cubic CsLaFe<sub>12</sub>O<sub>20</sub> (F23)
functional: HSE06
E<sub>f</sub>: -1.8 eV atom⁻¹

tetragonal CuOsO<sub>3</sub> (I4<sub>1</sub>22)
functional: r2SCAN+U
E<sub>f</sub>: -0.8 eV atom⁻¹